First-principles data

Compound; Space group; System; Functional; Hydrogen Bader net charge at a total defect charge of +2 [e]; Hydrogen Bader net charge at a total defect charge of 0 [e]; Hydrogen Bader net charge at a total defect charge of -2 [e]
cubic Ga7AlAs8; F-43m; hydrogen-for-arsenic substitution, an ordered alloy, on the 16e site with 4 Ga neighbours at a mean 2.46 Å; DFT-r2SCAN; -0.42; -0.40; -0.40